DFT results

Task: estimate the DFT (PBE) result for Cs₃SbBr₆ [Fm3̄m, #225].
Answer: enthalpy of formation -1.34 eV per atom

Task: estimate the r2SCAN+rVV10 result for rhombohedral SbI3 [R-3].
Answer: min. optical phonon freq. (Γ point) 38 cm⁻¹, highest Γ-point phonon frequency including LO–TO splitting 180 cm⁻¹ and average frequency of the IR-active modes 87 cm⁻¹

Task: estimate the DFT (PBEsol) result for SrNi4Ga [P-6m2].
Answer: net magnetic moment μ 0.00 μ_B/atom

Task: estimate the r2SCAN meta-GGA result for Li₂CuTaSe₄ [P4̄2m, #111].
Answer: volume per atom 27.7 Å^3/atom